Computed values

We ran vdW-DF3-opt1 on a neutral interstitial H atom in ordered PtSSe0.75Te0.25 in P3m1, #156 (36-atom host supercell) and found that its near-Fermi-level density of states (DOS, window half-width ≈ 0.4 eV) is 0.256 states/eV per atom.
When Mg substituting for Ti (site 2 of 3) in Ti5Cu3 in P4/mmm (1 in 20) is calculated with r2SCAN, the near-Fermi-level density of states (DOS, window half-width ≈ 0.4 eV) is 0.944 states/eV per atom.
When a neutral Ni-on-Ag antisite in Ni4AgAl5 in P4/mmm, #123 (40-atom host supercell) is calculated with r2SCAN+rVV10, the near-Fermi-level density of states (DOS, window half-width ≈ 0.4 eV) is 0.363 states/eV per atom.
When Ta on the Pt site in A15 Nb3Pt (1 out of 8) is calculated with optB86b-vdW, the near-Fermi-level density of states (DOS, window half-width ≈ 0.4 eV) is 1.022 states/eV per atom.
When NbWS4 in R3m, #160 is calculated with rev-vdW-DF2, the near-Fermi-level density of states (DOS, window half-width ≈ 0.4 eV) is 0.366 states/eV per atom.
We ran HSE06 on I on the Se site in rock salt scandium monoselenide in Fm-3m, #225 (1 out of 16) and found that its near-Fermi-level density of states (DOS, window half-width ≈ 0.4 eV) is 0.507 states/eV per atom.
We ran r2SCAN+SOC on a neutral Ba-site vacancy in Ba2Pt6BSb in R-3m, #166 (30-atom host supercell) and found that its near-Fermi-level density of states (DOS, window half-width ≈ 0.4 eV) is 0.442 states/eV per atom.
We ran HSE06 on a neutral Mg-on-Rh antisite (site 4 of 4) in Mg3LaRh8 in Cm (36-atom cell) and found that its near-Fermi-level density of states (DOS, window half-width ≈ 0.4 eV) is 0.525 states/eV per atom.
When Sb on the Sn site (8-fold site) in Hf5Sn4 in P6_3/mcm, #193 (1 out of 16) is calculated with PBEsol, the near-Fermi-level density of states (DOS, window half-width ≈ 0.4 eV) is 0.492 states/eV per atom.
When Y5SnS4 in I4/m, #87 is calculated with r2SCAN, the near-Fermi-level density of states (DOS, window half-width ≈ 0.4 eV) is 0.384 states/eV per atom.
We ran r2SCAN-L on a neutral S-site vacancy (site 3 of 10) in NbW4S10 in Cm, #8 (30-atom host supercell) and found that its near-Fermi-level density of states (DOS, window half-width ≈ 0.4 eV) is 0.272 states/eV per atom.
We ran PBEsol on a neutral Ti-on-Mo antisite (site 2 of 3) in TiMo7 in R-3m, #166 (32-atom host supercell) and found that its near-Fermi-level density of states (DOS, window half-width ≈ 0.4 eV) is 0.594 states/eV per atom.
When a neutral Fe-site vacancy in TaFe2Ni9 in P4/mmm, #123 (48-atom host supercell) is calculated with r2SCAN, the near-Fermi-level density of states (DOS, window half-width ≈ 0.4 eV) is 0.529 states/eV per atom, the spin polarization around the Fermi energy is -48.66 %, the M_tot per cell is 38.45 μ_B and the maximum spin magnetic moment on a single atom is 3.311 μ_B.
When Fe on the Cu site in PtAgCuAl3 in Pmm2, #25 (1 out of 4) is calculated with HISS, the near-Fermi-level density of states (DOS, window half-width ≈ 0.4 eV) is 0.340 states/eV per atom, the spin polarization around the Fermi energy is -1.21 %, the M_tot per cell is 2.309 μ_B and the maximum spin magnetic moment on a single atom is 2.765 μ_B.
When Al on the Sn site in YRh2Sn in I4/mmm, #139 (1 out of 8) is calculated with LDA (VWN), the near-Fermi-level density of states (DOS, window half-width ≈ 0.4 eV) is 0.461 states/eV per atom.
When S on the Te site (site 4 of 4) in PtPd3Te8 in P-3m1, #164 (with 12.5% sulfur) is calculated with PBEsol, the near-Fermi-level density of states (DOS, window half-width ≈ 0.4 eV) is 0.454 states/eV per atom.
When vanadium on the Nb site in Rb2NbCl6 in Fm-3m, #225 (1 out of 4) is calculated with r2SCAN (remark: doubtful: the run may have ended in a false, metastable or unconverged electronic or spin state), the near-Fermi-level density of states (DOS, window half-width ≈ 0.4 eV) is 0.409 states/eV per atom, the spin polarization around the Fermi energy is 94.13 % and the maximum spin magnetic moment on a single atom is 1.923 μ_B.
We ran AM05 on NbW3Pt2Al6 in R3m and found that its near-Fermi-level density of states (DOS, window half-width ≈ 0.4 eV) is 0.365 states/eV per atom.
We ran v2-sregTM on a neutral interstitial B atom in vanadium digermanide in I4/mmm, #139 (27-atom host supercell) and found that its near-Fermi-level density of states (DOS, window half-width ≈ 0.4 eV) is 0.414 states/eV per atom.
When a neutral Ge-site vacancy in Mg2GaGe in P2_1/m, #11 (32-atom host supercell) is calculated with LDA, the near-Fermi-level density of states (DOS, window half-width ≈ 0.4 eV) is 0.263 states/eV per atom.
We ran PBEsol on CeCr4Mn3O12 in Im-3, #204 (remark: not the ground state; doubtful: the average over energy may be far from the value at the Fermi level itself, and can even change the other way) and found that its near-Fermi-level density of states (DOS, window half-width ≈ 0.4 eV) is 0.589 states/eV per atom.
When Ga on the Sb site in A15 V3Sb (1 out of 8) is calculated with r2SCAN-L, the near-Fermi-level density of states (DOS, window half-width ≈ 0.4 eV) is 0.991 states/eV per atom.
When a neutral Ge vacancy in Y2Co3Ge in P63/mmc (36-atom cell) is calculated with PBEsol, the near-Fermi-level density of states (DOS, window half-width ≈ 0.4 eV) is 1.162 states/eV per atom, the spin polarization around the Fermi energy is -20.06 %, the M_tot per cell is 3.813 μ_B and the maximum spin magnetic moment on a single atom is 0.531 μ_B.
When MgCu6Al in Amm2, #38 is calculated with r2SCAN, the near-Fermi-level density of states (DOS, window half-width ≈ 0.4 eV) is 0.282 states/eV per atom.